When an ordered monolayer of the alcohol C10H5F17O (R-OH → RO* + H*, R = 1H,1H,2H,2H-perfluorodecyl, H* on a surface anion) on bare MgO(100) (3.25 molecules per nm², 2 per cell) is calculated with rev-vdW-DF2 (remark: protons moved, so the layer isn't quite the equation's product), the gauche defect count of the molecular tails is 1 per cell, the number of adsorbate–surface bonds averaged over the molecules is 1 per molecule and the average length of the bonds between the molecule's oxygen and surface magnesium is 2.09 angstrom.
When an ordered monolayer of the carboxylic acid C19H38O2 (R-COOH → RCOO* + H*, R = octadecyl, H* on a surface anion) on bare ZnO(101̄0) in the wurtzite structure (4.47 molecules per nm², 3 per cell) is calculated with rev-vdW-DF2, the gauche defect count of the molecular tails is 0 per cell, the number of adsorbate–surface bonds averaged over the molecules is 1.33 per molecule and the average length of the bonds between the molecule's oxygen and surface zinc is 1.96 angstrom.